Computed values

- NdCoSi (space group #129): r2SCAN+rVV10 mean surface energy of the equilibrium morphology 1.17 J/m^2, flatness of the Wulff construction 2.27, elongation of the Wulff shape 1, formation energy of a 5 nm nanoparticle -0.459 eV atom⁻¹
- BaSrSiO4 (space group #143), (01-12) surface: r2SCAN E_surf 0.85 J/m^2
- CaSnS2 (space group R-3m), (0001) surface, another cut: r2SCAN+rVV10 (remark: may be polar) E_surf 1.90 J/m^2
- Li2BeSiC2 (space group #122), (110) surface: r2SCAN VBM depth below vacuum 3.61 eV